Simulation summary

| crystal | symmetry | functional | result |
|---|---|---|---|
| hexagonal BaPtCu | P-6m2 | DFT-r2SCAN | imaginary part of the interband dielectric function at 3 eV 12; imaginary part of the interband dielectric function at 5 eV 5.8 |
| tetragonal AuAlBi | P4/nmm | DFT-r2SCAN | imaginary part of the interband dielectric function at 0.5 eV 74; imaginary part of the interband dielectric function at 0.75 eV 56; imaginary part of the interband dielectric function at 1 eV 47; imaginary part of the interband dielectric function at 1.25 eV 37; imaginary part of the interband dielectric function at 1.5 eV 28; imaginary part of the interband dielectric function at 2 eV 24 |
| tetragonal CaFeRuSi$_{2}$ | I-4m2 | DFT-r2SCAN | imaginary part of the interband dielectric function at 0.5 eV 20; imaginary part of the interband dielectric function at 0.75 eV 22; imaginary part of the interband dielectric function at 1 eV 20; imaginary part of the interband dielectric function at 1.25 eV 25; imaginary part of the interband dielectric function at 1.5 eV 21; imaginary part of the interband dielectric function at 2 eV 19 |
| monoclinic ScNi$_{3}$P$_{2}$ | C2/m | DFT-r2SCAN | imaginary part of the interband dielectric function at 0.5 eV 49; imaginary part of the interband dielectric function at 0.75 eV 42; imaginary part of the interband dielectric function at 1 eV 37; imaginary part of the interband dielectric function at 1.25 eV 26; imaginary part of the interband dielectric function at 1.5 eV 21; imaginary part of the interband dielectric function at 2 eV 18 |
| LaPd2Si | Pnma | DFT-r2SCAN | imaginary part of the interband dielectric function at 0.5 eV 34; imaginary part of the interband dielectric function at 0.75 eV 28; imaginary part of the interband dielectric function at 1 eV 33; imaginary part of the interband dielectric function at 1.25 eV 27; imaginary part of the interband dielectric function at 1.5 eV 28; imaginary part of the interband dielectric function at 2 eV 19 |
| tetragonal Sr$_{2}$Sc$_{2}$Sn$_{2}$O | I4/mmm | DFT-r2SCAN | imaginary part of the interband dielectric function at 0.5 eV 17; imaginary part of the interband dielectric function at 0.75 eV 17; imaginary part of the interband dielectric function at 1 eV 13; imaginary part of the interband dielectric function at 1.25 eV 12; imaginary part of the interband dielectric function at 1.5 eV 14; imaginary part of the interband dielectric function at 2 eV 12 |
| CaIr2B2 | Fddd | DFT-r2SCAN | imaginary part of the interband dielectric function at 3 eV 14; imaginary part of the interband dielectric function at 5 eV 6.1 |
| tetragonal PdCuIn$_{4}$ | P4/mmm | DFT-r2SCAN | imaginary part of the interband dielectric function at 3 eV 6.5; imaginary part of the interband dielectric function at 5 eV 4.5 |
| TlSe-type InGaSe$_{2}$ | I4/mcm | r2SCAN+rVV10 | imaginary part of the interband dielectric function at 0.5 eV 11; imaginary part of the interband dielectric function at 0.75 eV 9.3; imaginary part of the interband dielectric function at 1 eV 5.7; imaginary part of the interband dielectric function at 1.25 eV 4.0; imaginary part of the interband dielectric function at 1.5 eV 3.2; imaginary part of the interband dielectric function at 2 eV 2.8 |
| orthorhombic La$_{2}$SnP | Cmcm | r2SCAN+rVV10 | imaginary part of the interband dielectric function at 3 eV 12; imaginary part of the interband dielectric function at 5 eV 6.9 |
| rhombohedral La$_{8}$P$_{3}$Te$_{4}$S | R-3m | r2SCAN+rVV10 | imaginary part of the interband dielectric function at 3 eV 5.4; imaginary part of the interband dielectric function at 5 eV 8.3 |
| orthorhombic VMo$_{2}$Al | Ama2 | DFT-r2SCAN | imaginary part of the interband dielectric function at 3 eV 24; imaginary part of the interband dielectric function at 5 eV 11 |
| monoclinic La$_{2}$CuAu | P2$_{1}$/m | DFT-r2SCAN | imaginary part of the interband dielectric function at 0.5 eV 85; imaginary part of the interband dielectric function at 0.75 eV 51; imaginary part of the interband dielectric function at 1 eV 38; imaginary part of the interband dielectric function at 1.25 eV 32; imaginary part of the interband dielectric function at 1.5 eV 21; imaginary part of the interband dielectric function at 2 eV 11 |
| tetragonal LuCo$_{2}$Ge$_{2}$ | I4/mmm | DFT-r2SCAN | imaginary part of the interband dielectric function at 0.5 eV 71; imaginary part of the interband dielectric function at 0.75 eV 38; imaginary part of the interband dielectric function at 1 eV 32; imaginary part of the interband dielectric function at 1.25 eV 28; imaginary part of the interband dielectric function at 1.5 eV 20; imaginary part of the interband dielectric function at 2 eV 14 |
| U2PH2S | P-3m1 | DFT-r2SCAN | imaginary part of the interband dielectric function at 0.5 eV 18; imaginary part of the interband dielectric function at 0.75 eV 18; imaginary part of the interband dielectric function at 1 eV 14; imaginary part of the interband dielectric function at 1.25 eV 8.1; imaginary part of the interband dielectric function at 1.5 eV 5.3; imaginary part of the interband dielectric function at 2 eV 2.9 |
| Hf4ZnAl | C2/m | DFT-r2SCAN | imaginary part of the interband dielectric function at 3 eV 17; imaginary part of the interband dielectric function at 5 eV 7.9 |